Simulation summary

β-Ga2O3 [C2/m], Ca on Ga's site, on the 4i site with 6 O neighbours at a mean 2.00 Å / HSE06 (remark: a lower state may be missing; a further charge may be stable; not checked against measurements) / lowest stable charge: -1 e
zinc-blende Si$_{0.5}$Ge$_{0.5}$ [F$\bar{4}$3m], hydrogen–gallium defect pair (H$_{\mathrm{i}}$–Ga$_{\mathrm{Si}}$), an ordered alloy, charge 0, Cs symmetry, atom: the defect's H, with 1 Ge and 1 Ga as neighbours / r2SCAN / single-atom (Einstein) wavenumber (stiffest axis, with all other atoms held): 2175 cm-1 / single-atom (Einstein) wavenumber (middle axis, with all other atoms held): 330 cm-1